First-principles data

Calculations on a F-on-O substitution (FO) (site 2 of 6) in Hg1 O8 S1 Se1 Zn1 (Pm) (substituted fraction x = 1/16) with revPBE yield a total spin magnetic moment of the cell of 0.926 μB and a maximum site-projected spin moment of 0.137 μB.
Calculations on a Ti-on-In substitution (TiIn) in ordered In0.5Ga0.5Sb (P3m1) (substituted fraction x = 1/9) with GGA-PBEsol (remark: doubtful: the moment doesn't fit the electron count, so bands are partly filled on this k-mesh) yield a total spin magnetic moment of the cell of 0.737 μB and a maximum site-projected spin moment of 0.747 μB.
Calculations on a neutral Zr vacancy defect (VZr) (site 2 of 2) in ordered ZrSi0.5Ge0.5O4 (I-4) (24-atom supercell) with DFT-LDA yield a total spin magnetic moment of the cell of 4 μB and a maximum site-projected spin moment of 0.724 μB.
With GGA-PBEsol, we obtain for a neutral N vacancy defect (VN) (site 3 of 4) in α-trigermanium tetranitride (28-atom supercell) (remark: doubtful) a total spin magnetic moment of the cell of 0.497 μB.
With GGA-PBE, we obtain for a P-on-O substitution (PO) (4-fold site) in hexagonal lanthanum sesquioxide (16.7% P doping) (remark: doubtful: the moment doesn't fit the electron count, so bands are partly filled on this k-mesh) a total spin magnetic moment of the cell of 0.750 μB and a maximum site-projected spin moment of 0.471 μB.
With DFT-LDA, we obtain for a Si-on-Ga substitution (SiGa) (next to 1 Ga and 3 Se) in ordered GaSe0.5S0.5 (P-6m2) (substituted fraction x = 1/16) (remark: doubtful) a total spin magnetic moment of the cell of 0.001 μB and a maximum site-projected spin moment of 0.000 μB.
With PBE+D3, we obtain for an I-on-Te substitution (ITe) in a sheet of Bi1 Sb1 Se2 Te1 (14.3% I doping) (remark: doubtful) a total spin magnetic moment of the cell of 0.001 μB and a maximum site-projected spin moment of 0.000 μB.
With GGA-PBE, we obtain for a neutral W-on-Se antisite defect (WSe) (site 2 of 3) in ordered W0.5Mo0.5S0.5Se1.5 (P3m1) (24-atom supercell) a total spin magnetic moment of the cell of 2 μB and a maximum site-projected spin moment of 1.662 μB.